{"formula": "elementary step CH2CC* + O* → CHCC* + OH* on Mo(111)", "xc": "RPBE//rev-vdW-DF2", "activation barrier with respect to the separately adsorbed reactants [eV]": 1.19}
{"formula": "O3/InP(110) adsorption system with a bare substrate", "case": "0.68 intact molecules per nm²", "xc": "rev-vdW-DF2//r²SCAN+rVV10", "remark": "the same calculation in r2SCAN+rVV10 missed its lab check; at best metastable, as a reacted form is lower in r2SCAN+rVV10", "adsorption energy E_ads (negative = exothermic) [eV]": -1.21}
{"formula": "Al(OH)2(H2O)-SbH2 in an aqueous medium", "case": "bond at the dash intact, prior to any attack", "xc": "B3LYP-D4/C-PCM", "Al–Sb distance to the leaving group [Å]": 2.670}
{"formula": "diamond cubic Si", "sg": "#227", "case": "pair made of platinum on a lattice site and an interstitial fluorine atom (Pt_Si–F_i), charge 0, spin 1/2, about Cs symmetry, nucleus: Si with 4 Si at 2.34 to 2.37 Å, 4.02 Å from the atom with the most spin, mean of 2 alike", "xc": "r²SCAN on HSE06 geometries", "remark": "sensitive to the k-mesh; the isotropic part lacks core polarization", "²⁹Si a_iso [MHz]": -17.6, "b(²⁹Si) (A∥ = a + 2b) [MHz]": -3.27}
{"formula": "rupture of the Si–N linkage of Si(NH2)F2–N(SiH3)2 (a molecular model of silicon nitride) by HF and H3O⁺ acting together in water", "case": "3 extra explicit H2O, [preassociated etchant] = 1 M, associative mechanism", "xc": "ωB97M-V/C-PCM//B3LYP-D4", "remark": "this method missed its lab check; the change with temperature is unreliable; probably overstates the barrier, as another protonated group would leave first; ωB97M-V's Si-N barriers are far below those from measured etch rates", "log10 of the pseudo-first-order Eyring rate constant per bond in s⁻¹ at 80 °C and 1 mol/L preassociated etchant": 5.3}
{"formula": "clean c-TaN(100) with a distorted structure", "case": "surface Ta atom (bonded to 5 N, and to C of the adsorbate; 0.5 Å below the adsorbate-free surface's top heavy atom) beside reacted acetylacetone (enol) (split into C5H7O (on Ta) and OH (on Ta)), θ = 0.65 nm⁻²", "xc": "r²SCAN ΔSCF on r²SCAN+rVV10 geometries", "remark": "its lab check passed, but had no case like this; the thin slab distorts; the surface is metastable, as it has a lower form; the slab is probably too thin, so it may be 0.4 eV off; other products may be lower", "Ta 4f7/2 chemical shift referenced to the substrate's own Ta 4f7/2 line [eV]": -0.50, "Ta 4f7/2 CLS in the initial-state approximation, relative to the substrate peak [eV]": -0.68, "final-state contribution to the Ta 4f7/2 core-level shift relative to the substrate peak [eV]": 0.18}
{"formula": "Σ3 (112) symmetric tilt grain boundary about the [1-10] axis in CsCl-type RuAl, with Ti substituting for Al", "case": "1.15 solutes per nm² of boundary", "xc": "r2SCAN meta-GGA", "nearest-neighbor Ti-Ru distance (shortest) [Å]": 2.56, "nearest-neighbor Ti-Al distance (shortest) [Å]": 3.00, "net atomic charge of the Ti solute from Bader analysis [e]": 1.47, "segregation-induced normal expansion of the grain boundary, relative to the undecorated boundary [Å]": 0.02}
{"formula": "amorphous Ga-Zn oxide (Ga:Zn = 2:1)", "case": "Ga atom (bonded to 4 O; 2.98 Å from the defect) at interstitial H (charge +1; as a hydroxyl; nearest metals Ga at 2.4 Å, Zn at 2.5 Å, Ga at 2.7 Å, Ga at 2.8 Å and Zn at 2.8 Å)", "xc": "r2SCAN meta-GGA", "remark": "not checked against measurements; a learned potential made the glass; without the cell's charged background, about 0.2 eV higher per unit of positive charge; with the core hole its sign may differ", "Ga 1s binding energy shift in the initial-state approximation, relative to the Ga mean in the pristine film [eV]": 0.13, "initial-state Ga 1s core-level binding energy shift relative to the same atom in the defect-free structure [eV]": 0.20}
{"formula": "alpha-Al2O3", "sg": "R-3c", "case": "vacancy of O next to a vacancy of O, charge -1, spin 1/2, about Ci symmetry, nucleus: O with 4 Al at 1.85 to 2.01 Å, 3.2 Å from the atom with the most spin, mean of 2 alike", "xc": "r²SCAN on HSE06 geometries", "¹⁷O quadrupolar coupling constant C_Q [MHz]": 2.34, "integrated spin magnetization in the atom's Voronoi volume [electrons]": 0.029}
{"formula": "reaction of surface-bound C6H6 with one oxygen adatom to yield an adsorbed CCHCHCHCHCH ring and adsorbed OH on the (10-15) face of ruthenium", "xc": "optB88-vdW//rev-vdW-DF2", "remark": "not checked against measurements", "reaction energy E_rxn, non-interacting separate adsorbates [eV]": 0.24}
{"formula": "the reaction MoO2(NH3)Cl2* → MoO2(NH2)Cl2* + H* on Mo/N-terminated β-Mo2N(001)", "xc": "RPBE//rev-vdW-DF2", "remark": "this method puts whole depositions too far uphill", "reaction energy E_rxn, non-interacting separate adsorbates [eV]": 0.39}
{"formula": "am-InGaZnO4", "case": "O atom (neighbours Ga at 1.87 Å (which has 4 O), Zn at 1.94 Å (5 O), Zn at 2.07 Å (4 O)), defect-free, melt-quenched sample 5", "xc": "r2SCAN meta-GGA", "remark": "not checked against measurements; a learned potential made the glass", "O 1s binding energy shift in the initial-state approximation, relative to the O mean in the pristine film [eV]": -0.57}
{"formula": "amorphous indium gallium zinc oxide with an atomic ratio of In:Ga:Zn = 1:1:2", "case": "O atom (bonded to 2 In and 2 Zn at 1.92 to 2.16 Å), defect-free, melt-quenched sample 4", "xc": "r2SCAN meta-GGA", "remark": "such values missed their lab check; a learned potential made the glass", "¹⁷O C_Q [MHz]": 2.14, "η_Q": 0.55}
{"formula": "gaseous MgO⁻", "case": "doublet, anion of: magnesium monoxide", "xc": "ωB97X-D3(BJ)", "Mg–O distance [Å]": 1.788}
{"formula": "clean W(110) surface", "case": "reaction Hf(NO3)4 → HfN4O12* (with its ring open) at a full inhibitor layer of (dimethylamino)trimethylsilane (bound by SiMe3(NMe2) → SiC5H14N* + ½ H2; 2.0 per nm²), less one molecule per cell,, 1.48 nm² supercell, gas pressure 10 Pa", "xc": "transition-state theory on optB88-vdW//r²SCAN+rVV10", "remark": "not checked against measurements; an upper limit; other bonds change too; with estimated vibrations", "log10 of the net rate per site in s⁻¹ at 150 °C, ignoring competing reactions": 4.1, "log10 of the net rate per site in s⁻¹ at 250 °C, ignoring competing reactions": 4.0, "log10 of the net rate per site in s⁻¹ at 350 °C, ignoring competing reactions": 4.0}
{"formula": "1,3-dimethylimidazol-2-ylidene adsorbed on Co(0001), with a full layer of H in fcc hollows", "case": "1.19 intact molecules per nm²", "xc": "vdW-DF2", "remark": "at best metastable, as a reacted form is lower in r2SCAN+rVV10; a bond of the surface opens", "min. d(C–Co), adsorbate C to surface Co [Å]": 2.04}